DFT results

When Mo at the Ti position in tetragonal SrTiO<sub>3</sub> (charge 0, spin 1, about C4h symmetry, nucleus: Ti with 6 O at 1.93 to 2.00 Å, 3.93 Å from the atom with the most spin, mean of 4 alike) is calculated with PBEsol on HSE06 geometries (remark: hardly checked against measurements for such a metal; much of the isotropic part may be the PAW potential's error; some of the distortion may be the host's own; the orbital term is left out, and may be large), the A<sub>iso</sub>(⁴⁷Ti) is 1.43 MHz.
We ran HSE06 on Ge on Al's site next to Ti on Al's site in wurtzite AlN (P63mc) (charge +1, spin 1/2, about Cs symmetry, nucleus: Ti with 4 N at 1.95 to 2.11 Å, part of the defect and with the most spin) (remark: transition-metal guests' couplings missed their lab check; much of the isotropic part may be the PAW potential's error; the orbital term is left out, and may be large) and found that its A<sub>iso</sub>(⁴⁷Ti) is 37.5 MHz.
We ran HSE06 on the N-Ti pair (N<sub>O</sub>–Ti<sub>Mg</sub>) in periclase (MgO) (charge 0, spin 1/2, about C4v symmetry, nucleus: Ti with 1 N at 1.89 Å and 5 O at 2.13 to 2.20 Å, part of the defect and with the most spin) (remark: transition-metal guests' couplings missed their lab check; much of the isotropic part may be the PAW potential's error; the orbital term is left out, and may be large) and found that its A<sub>iso</sub>(⁴⁷Ti) is 49.4 MHz.
When Mn on Ti's site in anatase TiO2 (I41/amd) (charge 0, spin 3/2, about D2d symmetry, nucleus: Ti with 6 O at 1.91 to 1.99 Å, 3.02 Å from the atom with the most spin, mean of 4 alike) is calculated with HSE06 (remark: hardly checked against measurements for such a metal), the A<sub>iso</sub>(⁴⁷Ti) is -1.36 MHz and the ⁴⁷Ti anisotropic hyperfine coupling b (A∥ = a + 2b) is -0.24 MHz.
We ran DD-PBE0 on HSE06 geometries on the Sc-Ti pair (Sc<sub>Si</sub>–Ti<sub>Si</sub>) in 4H-SiC (4H polytype, charge 0, spin 1/2, on the quasi-cubic site of Si and the quasi-cubic site of Si, about C1 symmetry, nucleus: Ti with 4 C at 1.93 to 2.02 Å, part of the defect, 5.13 Å from the atom with the most spin) (remark: transition-metal guests' couplings missed their lab check) and found that its A<sub>iso</sub>(⁴⁷Ti) is -0.08 MHz and its ⁴⁷Ti anisotropic hyperfine coupling b (A∥ = a + 2b) is 0.03 MHz.